DFT results

Q: What does HSE06+D3 give for InGa₇Se₅S₃ (P3m1, #156) (under biaxial strain of -3% in the (0001) plane)?
A: The calculated bandgap is 2.4 eV.

Q: What does DSH give for GaBN₂ (P6̄m2, #187) (external pressure of 2 GPa)?
A: The calculated minimum vertical band gap is 3.840 eV.

Q: What does PBEsol give for LuScMn₄C₄ (F222, #22) (under biaxial strain of +2.4% in the (001) plane)?
A: The density of states N(E) averaged over approximately EF ± 0.2 eV is 0.788 states/eV per atom, the strain energy per atom is 14.90 meV per atom and the average in-plane stress (σxx + σyy)/2 (tensile > 0) is 9.141 GPa.

Task: estimate the PBEsol result for DyCuOSe (P4/nmm, #129) (under biaxial strain of -1.5% in the (100) plane).
Answer: magnetic moment 1.2 μB/atom

Q: What does r²SCAN give for hcp Ni (P6₃/mmc, #194) (under biaxial strain of -1% in the (101̄0) plane)?
A: The magnetic moment is 0.7 μB/atom.
Experiment gives unstrained Ni (Fm-3m) a saturation moment per atom of 0.6 μB (bulk).

Q: What does MACE-MPA-0 (machine-learned potential) give for NaRuO₃ (R3̄m, #166)?
A: The ΔEf is -1.2 eV/atom.

Task: estimate the PBEsol result for LiTiRhGe (F4̄3m, #216).
Answer: polycrystalline shear modulus in the Voigt-Reuss-Hill approximation 78.03 GPa, modulus of elasticity (Hill average) 200.8 GPa, elastic stiffness coefficient c11 212.8 GPa, elastic stiffness coefficient c12 128.7 GPa and elastic stiffness coefficient c44 117.9 GPa

Q: What does PET-OMat-S (machine-learned potential) give for Nb2Ni (Fmmm)?
A: The polycrystalline shear modulus in the Voigt-Reuss-Hill approximation is 52.16 GPa, the modulus of elasticity (Hill average) is 142.4 GPa, the ν_VRH is 0.365, the longitudinal acoustic velocity (polycrystalline average) is 5.348 km/s, the polycrystalline transverse sound velocity is 2.462 km/s and the Debye temperature from elastic wave velocities is 329.6 K.

Task: estimate the rev-vdW-DF2 result for ordered In₀.₇₅Ga₀.₂₅S (Cm, #8) (under biaxial strain of -1% in the (100) plane).
Answer: electron band mass 0.15 m₀

Task: estimate the HISS result for hexagonal diamond Si (applied [0001]–[11̄00] shear of +1.5%).
Answer: calculated minimum vertical band gap 2.053 eV and reciprocal of the direction-averaged inverse hole effective mass 0.263 m₀
Experimentally, unstrained Si (Fd-3m) has a smallest direct gap of 3.5 eV (approximate value). Experimentally, unstrained Si (phase not stated) has a hole mass of 0.16 m_e (smallest effective mass).

Q: What does r²SCAN give for Pt₂Au (Fd3̄m, #227)?
A: The ΔEf is 0.2 eV/atom.

Q: What does AM05 give for Ca₅MgTe₅S (Cm, #8) (under biaxial strain of +1.5% in the (100) plane) (remark: doubtful)?
A: The electron band mass is 0.39 m₀.